First-principles data

| Formula | Symmetry | System | Theory | Remark | Result |
|---|---|---|---|---|---|
| ScZrGe4 | Amm2 | (010) surface, 5.7 Å film | GGA-PBEsol | - | surface energy γ 1.82 J/m² |
| ordered In0.5Ga0.5BAs2 | #1 | (010)-oriented surface, 3.7 Å thick film | BEEF-vdW | - | calculated minimum direct band gap 1.564 eV |
| Ni3Pd | #166 | (10-10)-oriented surface, 5.9 Å thick film | r²SCAN | - | calculated energy gap 0.00 eV |
| WMoGe2Si2 | Amm2 | (010) surface, 6.9 Å film | HSE | doubtful | DOS near EF (about ±0.2 eV) 0.496 states/eV per atom |
| NbSn4S8Se2 | P-3m1 | Br substituting for Se, 1 in 6 | rVV10 | - | DOS near EF (about ±0.4 eV) 0.281 states/eV per atom |
| ordered Hf0.5Zr0.5Pd2In | #187 | (11-20)-oriented surface, 11.2 Å thick film | HSE | - | calculated energy gap 0.00 eV |
| Au3RbSi | #160 | (11-20)-oriented surface, 6.8 Å thick film | r²SCAN | - | calculated energy gap 0.33 eV |
| Al2ScLa | #123 | - | HSE | - | calculated energy gap 0.00 eV |
| TaS2 | R-3m | In substituting for Ta, 25% In | r²SCAN+D3(BJ) | - | a-axis lattice constant 3.500 Å; c 17.88 Å; average distance from the dopant site to its 6 nearest neighbors 2.572 Å; ΔV_atom/V_atom 6.727 % |
| Bi2GaIn6 | #12 | - | r²SCAN | - | calculated energy gap 0.00 eV |
| NaFeH3 | P63/mmc | (11-20) surface, 5.0 Å film | r²SCAN | doubtful: it includes the strain energy of another functional's geometry | surface energy γ 0.42 J/m² |
| IrBaCsH6 | #216 | Sn_Ir defect, site fraction 1/8 | TASK | - | total magnetic moment per cell 1.013 μB; largest atomic spin magnetic moment 0.025 μB |
| pyrite-type GeN2 | Pa-3 | Br substituting for Ge, 1 in 8 | LDA | doubtful: it includes the strain energy of another functional's geometry | ΔE_sub 7.32 eV |
| Rh2FeS4 | #141 | Cr_Fe defect, site fraction 1/4 | LDA | doubtful: the run may have ended in a false, metastable or unconverged electronic or spin state | DOS near EF (about ±0.4 eV) 0.719 states/eV per atom; DOS spin polarization near EF -3.04 %; total magnetic moment per cell 0.941 μB; largest atomic spin magnetic moment 0.293 μB |
| Ir6CoGa5 | Immm | (001) surface, 6.4 Å film | r²SCAN | - | net spin moment 0.27 μB per atom |
| Tl4Br3At | #65 | Pb_Tl defect (next to 2 At and 4 Br), site fraction 1/16 | r²SCAN | - | ΔE_sub 1.41 eV |
| Au2MgSrGe2 | #164 | - | PET-MAD-S 1.6 (machine-learned potential) | - | min. optical phonon freq. at Γ (imag. as negative) 38.34 cm⁻¹ |
| SnAg2Pd3 | #65 | (010)-oriented surface, 6.1 Å thick film | GGA-PBEsol | - | calculated energy gap 0.00 eV |
| GaIn5P5As | #25 | neutral P_i defect, supercell size: 24 atoms, reference: pure elements | WC | doubtful: it includes the strain energy of another functional's geometry | ΔEf 2.61 eV |
| SrRuFeO6 | P312 | (11-20) surface, 5.0 Å film | HSE | - | VBM depth below vacuum 7.05 eV |
| ZnAs2 | P43212 | (001) surface, 4.8 Å film | HSE | - | CBM depth below vacuum 3.26 eV |
| Ga2AgSc2 | #127 | neutral V_Ga defect, 30-atom host supercell | r²SCAN | - | mean radial displacement of the defect's first coordination shell (positive outward) -0.029 Å; largest displacement magnitude among host-lattice atoms 0.367 Å |
| PbLi2K2O4 | #12 | neutral V_K defect, 27-atom host supercell | AM05 | - | total magnetic moment per cell 1 μB; largest atomic spin magnetic moment 0.363 μB |
| GaIrFe | #189 | - | r²SCAN | - | DOS near EF (about ±0.2 eV) 0.394 states/eV per atom; DOS spin polarization near EF -23.26 %; Hill-averaged shear modulus GH 70.02 GPa; E_VRH 187.2 GPa; elastic stiffness c11 333.0 GPa; elastic stiffness c12 195.2 GPa |